According to DFT-PBEsol, polar orthorhombic (Pca21) Hf0.5Zr0.5O2 with Y on 3.12% of the cation sites and P on 3.12% of the cation sites (stress-free, one quasi-random Hf15Zr15YPO64 cell, uniform polarization reversal through the tetragonal structure) (remark: not checked against measurements) has a total energy change on polarization reversal with the dopant configuration frozen of -4.2 meV per formula unit and a spontaneous polarisation along c, taken as half the switched charge of 43.0 μC/cm2.
At the DFT (LDA) level, polar Pca2₁ ZrO2 with cation-site fractions of 6.25% Mg and 12.5% Ta (unstressed, a single quasi-random Zr26Ta4Mg2O64 supercell, uniform P reversal in which polar and spacer layers trade places) (remark: not checked against measurements) shows a total energy change on polarization reversal with the dopant configuration frozen of 0.3 meV per formula unit and a spontaneous polarisation along c, taken as half the switched charge of 55.4 μC/cm2.
According to r2SCAN+rVV10, polar orthorhombic HfO2 (space group 29) with a cation-site Ti fraction of 6.25% ((001) film, +2% biaxial strain, Hf30Ti2O64 SQS cell, homogeneous polarization switching via the tetragonal phase) (remark: not checked against measurements; the tetragonal structure is no minimum here, so the path may pass by others) has a total energy change on polarization reversal with the dopant configuration frozen of 2.5 meV per formula unit and a spontaneous polarisation along c, taken as half the switched charge of 43.7 μC/cm2.
According to r2SCAN+rVV10, polar orthorhombic (Pca21) Hf0.5Zr0.5O2 with Mg on 3.12% of the cation sites and compensating vacancies on 1.56% of the O sites ((001) film at +3% biaxial strain, one quasi-random Zr16Hf15MgO63 cell, uniform polarization reversal through the tetragonal structure) (remark: not checked against measurements; the tetragonal structure is no minimum here, so the path may pass by others) has a total energy change on polarization reversal with the dopant configuration frozen of 9.9 meV per formula unit and a spontaneous polarisation along c, taken as half the switched charge of 37.5 μC/cm2.
According to DFT-PBEsol, polar Pca2₁ Hf0.5Zr0.5O2 with cation-site fractions of 6.25% La and 6.25% P (zero stress, single Hf14Zr14La2P2O64 SQS, homogeneous polarization switching via the tetragonal phase) (remark: not checked against measurements; the polar phase is strongly distorted; a more distorted form of the stress-free polar phase is lower) has a total energy change on polarization reversal with the dopant configuration frozen of -8.0 meV per formula unit and a spontaneous polarisation along c, taken as half the switched charge of 34.3 μC/cm2.
According to DFT (r2SCAN), polar orthorhombic ZrO2 (space group Pca2_1) with 6.25% of the cations replaced by Sc and 3.12% of the anions replaced by H (unstressed, a single quasi-random Zr30Sc2O62H2 supercell, uniform P reversal in which polar and spacer layers trade places) (remark: not checked against measurements) has a total energy change on polarization reversal with the dopant configuration frozen of 19.9 meV per formula unit and a spontaneous polarisation along c, taken as half the switched charge of 50.1 μC/cm2.
According to DFT (LDA), polar Pca2₁ Hf0.5Zr0.5O2 with cation-site fractions of 6.25% Mg and 6.25% W (unstressed, a single quasi-random Hf14Zr14Mg2W2O64 supercell, uniform P reversal in which polar and spacer layers trade places) (remark: not checked against measurements) has a total energy change on polarization reversal with the dopant configuration frozen of 3.6 meV per formula unit and a spontaneous polarisation along c, taken as half the switched charge of 56.2 μC/cm2.
At the r2SCAN+rVV10 level, Hf0.5Zr0.5O2 in the polar orthorhombic Pca2_1 structure doped with Si at 3.12% of cation sites and containing uncompensated O vacancies at 3.12% of O sites (unstressed, a single quasi-random Zr16Hf15SiO62 supercell, uniform P reversal in which polar and spacer layers trade places) (remark: not checked against measurements) shows a total energy change on polarization reversal with the dopant configuration frozen of 20.7 meV per formula unit and a spontaneous polarisation along c, taken as half the switched charge of 52.4 μC/cm2.